Computed values

- V2NbCN2 (Immm, #71): PET-MAD-S 1.6 (machine-learned potential) lowest zone-center optical phonon frequency (negative if imaginary) 24.44 cm-1
- 2H-BaMnO3 (P63/mmc): DFT (r2SCAN) lowest zone-center optical phonon frequency (negative if imaginary) 24.01 cm-1
- ordered Hf0.5Zr0.5N (P4/mmm, #123), biaxial ε∥ = +1.6%, (001) plane: PET-MAD-S 1.6 (machine-learned potential) lowest zone-center optical phonon frequency (negative if imaginary) 144.8 cm-1
- BaSrHf2O6 (Imm2): SevenNet-l3i5 (machine-learned potential) lowest zone-center optical phonon frequency (negative if imaginary) 21.27 cm-1
- HfNb3O8 (Pmm2, #25): CHGNet 0.3.0 (machine-learned potential) lowest zone-center optical phonon frequency (negative if imaginary) -57.88 cm-1
- TiCuAl2 (R3m, #160): EAM (force field) lowest zone-center optical phonon frequency (negative if imaginary) 85.82 cm-1
- ordered Sn0.25Si0.75 (P-4m2, #115), biaxial ε∥ = +2%, (110) plane: DFT (PBE) lowest zone-center optical phonon frequency (negative if imaginary) 102.0 cm-1
- CdO (P42/mnm): PBE+D3(BJ) lowest zone-center optical phonon frequency (negative if imaginary) 18.71 cm-1
- dhcp palladium, biaxial ε∥ = +2%, (0001) plane: MEAM (force field) lowest zone-center optical phonon frequency (negative if imaginary) 67.88 cm-1
- ordered Sc0.75In0.25N (Pm-3m, #221), under 5 GPa pressure: MACE-MPA-0 (machine-learned potential) lowest zone-center optical phonon frequency (negative if imaginary) 165.4 cm-1
- gallium monosulfide, 2D sheet, under an in-plane biaxial strain of +2.4%: RPBE lowest zone-center optical phonon frequency (negative if imaginary) 68.19 cm-1
- SrAl2TiO6 (Imm2, #44): rigid-ion Morse (force field) lowest zone-center optical phonon frequency (negative if imaginary) 122.9 cm-1